Simulation summary

| compound | case | functional | remark | ¹⁷O NMR quadrupolar coupling parameter C_Q [MHz] |
|---|---|---|---|---|
| low-density a-InGaZnO4 (ρ = 5.24 g/cm³) | O atom (bonded to 1 In, 1 Ga and 1 Zn; 3.76 Å from the defect) at interstitial H (charge +1; as a hydroxyl; nearest metals Ga at 2.5 Å, Zn at 2.7 Å, In at 2.9 Å, Ga at 3.0 Å and In at 3.0 Å) | LAK on r2SCAN geometries | such values missed their lab check; a learned potential made the glass | 4.36 |